Calculated properties

| compound | symmetry | case | functional | vacuum work function [eV] |
|---|---|---|---|---|
| NaCl-type RhH | - | (111) face, terminated by Rh over H | r2SCAN | 4.9 |
| Zn3Pt2La | P6/mmm | (10-11) face, terminated by a half-occupied layer of Zn over Pt | r2SCAN | 4.1 |
| E-phase NiTiSi | - | (100) face, terminated by a half-occupied layer of Ti over Ni | r2SCAN | 3.7 |
| delta-Al3Pd2 | P-3m1 | (10-10) face, terminated by a half-occupied layer of Al over PdAl | r2SCAN | 4.2 |
| trigonal V6C5 | - | (10-10) face, terminated by V2C3 (out of V4C4) over 2 V | r2SCAN | 3.5 |
| Co5Ni2 | C2/m | (100) surface, ending in Co over Ni, Co and Co | r2SCAN | 4.3 |
| Ga4NiY | Cmcm | (010) face, terminated by Ga over Y | r2SCAN | 4.3 |
| ScPd2Sn2 | Pmmn | (001) surface, ending in Pd over 2 Sn | r2SCAN | 4.4 |